HSE06 on r2SCAN+rVV10 geometries run on Y,Nb-codoped polar orthorhombic ZrO₂ (Pca2₁) with 6.25% Y and 6.25% Nb on the cation sites, zero external stress, one special quasi-random Zr₂₈Y₂Nb₂O₆₄ cell, domain-wall-free switching with interchange of the spacer and polar layers (remark: not checked against measurements) finished: switching barrier = 31.0 meV per formula unit
r2SCAN+rVV10 run on Pca21-phase HfO₂ doped with 3.12% Al and 3.12% Sc (cation-site basis) and containing 1.56% compensating O vacancies (O-site basis), zero stress, single Hf₃₀AlScO₆₃ SQS, homogeneous polarization switching via Pbcm, O ions crossing the cation planes (remark: not checked against measurements) finished: switching barrier = 178.6 meV per formula unit, energy of the reversed state relative to the start, with the dopants left in place = 21.2 meV per formula unit, spontaneous polarization (half the charge switched along c) = 72.7 μC/cm²